First-principles data

crystal & space group & method & remark & result \\
\hline
triclinic Na$_{2}$InVBr$_{6}$ & P1 & HSE06 & - & theoretical E$_{gap}$ 1.36 eV \\
orthorhombic ZrAgZn$_{2}$ & Cmcm & r²SCAN & - & CIELAB lightness L* 79; a* coordinate in CIELAB color space -1; b* value 2; CIE 1976 a,b chroma 2 \\
orthorhombic FeNi$_{6}$Pt$_{5}$ & Immm & r²SCAN & metallic, and in good metals electrons carry most of the heat & B/G 2.62; speed of sound (longitudinal) 4.79 km/s; transverse wave speed c$_{T}$ 2.41 km/s; Debye velocity 2.70 km/s; Debye temperature 343 K; minimum phonon thermal conductivity 0.97 W/m·K \\
C10H9ClO2 & P-1 & r2SCAN+rVV10 & - & elastic modulus c$_{11}$ 41.1 GPa; elastic modulus c$_{12}$ 15.6 GPa; elastic modulus c$_{13}$ 10.7 GPa; elastic modulus c$_{22}$ 16.8 GPa; elastic modulus c$_{23}$ 8.5 GPa; elastic modulus c$_{33}$ 23.8 GPa \\